DFT results

Within rev-vdW-DF2, InHgBr4 (P-1) (on the lattice of HgGaBr4) is found to have an electron effective mass m* of 0.72 m_0.

Tl2AgRhCl6 (Fm-3m) was studied in r²SCAN, where its electron effective mass m* equals 0.45 m_0.

Sr2MgI6 (C2/m) was studied in SOGGA, where its electron effective mass m* equals 0.37 m_0.

Within PBEsol, AlGaZnS4 (I-4) (at 0.5 GPa) is found to have an electron effective mass m* of 0.26 m_0.

ZnHgMg2SeTe3 (Pmm2) was studied in TASK, where its electron effective mass m* equals 0.22 m_0.

Within rVV10, CO2 (Pa-3) (at 3 GPa) is found to have an electron effective mass m* of 0.74 m_0.

Within LDA, GaHgF5 (Immm) is found to have an electron effective mass m* of 0.39 m_0.

Fr4CdP2 (R-3m) was studied in r²SCAN, where its electron effective mass m* equals 0.23 m_0.

Within r²SCAN, beta-CuCNS (P63mc) (-3% uniaxial strain along [11-20]) is found to have an electron effective mass m* of 0.75 m_0.

Within HSE06, Ag2PbGeO4 (I222) (at 8 GPa) is found to have an electron effective mass m* of 0.65 m_0.

Ca4K4AsP3 (P-1) was studied in PBEsol, where its electron effective mass m* equals 0.28 m_0.

C7H9NO2S (P1) (at 2 GPa) was studied in LDA (remark: doubtful), where its electron effective mass m* equals 1.86 m_0.

Within HSE06, SnLi2GeSe4 (I-42m) is found to have an electron effective mass m* of 0.25 m_0.

Within PBEsol, SnKH (P21/m) is found to have an electron effective mass m* of 0.13 m_0.

Within PBEsol, HfZrSn2S8 (C2/m) (remark: doubtful: the result may have an error that comes from the set-up or the analysis) is found to have an electron effective mass m* of 0.28 m_0.

C14H6Br2O2 (P-1) (at 2 GPa) was studied in rVV10 (remark: doubtful), where its electron effective mass m* equals 2.73 m_0.